Calculated properties

GGA-PBEsol gives Sc6Sn2C [P-3m1] a min. optical phonon freq. at Γ (imag. as negative) of 104.5 cm^-1, a phonon-limited basal-plane resistivity at 300 K of 63.24 micro-ohm cm, a phonon-limited resistivity along the c axis at 300 K of 130.0 micro-ohm cm, an electron-phonon coupling strength λ of 0.508 and an electron mean free path λ (300 K) of 2.209 nm.